DFT results

| crystal | symmetry | case | method | result | lab value |
|---|---|---|---|---|---|
| orthorhombic Cu2PtNiAl4 | Fmm2 | - | PBEsol | atomic volume 12.9 Å³ per atom | - |
| orthorhombic FeCo6Pd | Pmm2 | - | MACE-MPA-0 (machine-learned potential) | softest optical mode frequency at q = 0 (negative if unstable) 87.06 1/cm | - |
| triclinic C22H32Se4 | P-1 | - | r2SCAN+D3(BJ)-ATM | softest optical mode frequency at q = 0 (negative if unstable) 34.27 1/cm | - |
| monoclinic WSSe | Pm | - | r2SCAN+D3(BJ) | atomic volume 19.3 Å³ per atom | - |
| monoclinic Ca5Au2 | C2/c | -3.6% strain along the [010] axis, no transverse cell relaxation | WC | calculated bandgap 0.00 eV | - |
| tetragonal CaMn2P2 | I4/mmm | ferromagnetic configuration | PBEsol | formation enthalpy -0.86 eV/atom | - |
| orthorhombic TaTi2 | Cmmm | - | r²SCAN | formation enthalpy 0.13 eV/atom | - |
| orthorhombic PrFeSiGe | Amm2 | -3% [001] uniaxial strain | PBEsol | net spin moment 0.47 Bohr magnetons per atom | - |
| trigonal CuAuNiSn2 | P3m1 | in the unit cell of CuAuAgSn2 | HSE06 | density of states N(E) averaged over approximately EF ± 0.2 eV 0.315 states/eV per atom | - |
| tetragonal Ta2Co9Ni | P4/mmm | - | PBEsol | net spin moment 0.78 Bohr magnetons per atom | - |
| trigonal CoCu2 | P-3m1 | - | EAM (force field) | K0 133 GPa | - |
| Ti5WFe4 | P4/mmm | at 4 GPa | MACE-MPA-0 (machine-learned potential) | C44 80.66 GPa; isotropic Poisson ratio (VRH) 0.326; vL (polycrystal) 6.228 km/s; vt (polycrystal) 3.167 km/s; Debye temperature from elastic constants 445.6 K | - |
| orthorhombic Cu2Ga3Sn | Cmmm | - | r²SCAN | density of states N(E) averaged over approximately EF ± 0.2 eV 0.370 states/eV per atom | - |
| monoclinic Pb4Ge7C5 | Pm | under 10 GPa | r2SCAN-L | density of states N(E) averaged over approximately EF ± 0.4 eV 0.268 states/eV per atom | - |
| C8H4As2 | P21/c | at 2 GPa | r2SCAN+D3(BJ) | calculated bandgap 1.12 eV | - |
| rhombohedral CoFe3 | R-3m | - | LDA | net spin moment 2.19 Bohr magnetons per atom | CoFe3 (phase not stated): saturation moment per atom 2.5 μB (approximate peak value of Fe-Co alloys near this composition) |